| Crystal | System | Functional | Remark | Result |
|---|---|---|---|---|
| amorphous SiO2 with 4.1 OH/nm² | reaction [C4H12NSi]* + Ru(dmbd)(CO)3 → [C4H12NSi]Ru(dmbd)(CO)2* + CO (Ru(dmbd)(CO)3 = tricarbonyl(2,3-dimethylbutadiene)ruthenium) at a full inhibitor layer of bis(dimethylamino)dimethylsilane (bound by SiMe2(NMe2)2 + H* → SiC4H12N* + C2H7N; 2.1 per nm²), 1.45 nm² supercell | optB88-vdW//r2SCAN+rVV10 | not checked against measurements; an unconfirmed saddle; one patch of a glass that a learned potential made; the slab has a lower form | transition-state energy (relative to the separated reactants) 0.84 eV; activation barrier (from the adsorbed state) 1.86 eV |
| clean (0001) facet of Ru | reaction HfCl4 → HfCl3* + Cl* at a full inhibitor layer of 1,2,4-triazole (bound by triazole → C2H3N3*; 3.8 per nm²), 1.57 nm² supercell | rev-vdW-DF2//r2SCAN+rVV10 | not checked against measurements; an unconfirmed saddle; the inhibitors move aside, over an unknown barrier | transition-state energy (relative to the separated reactants) -1.36 eV; activation barrier (from the adsorbed state) 0.80 eV; shift of the transition-state energy by the inhibitor (inhibited less uninhibited surface, each at its best site) 0.96 eV |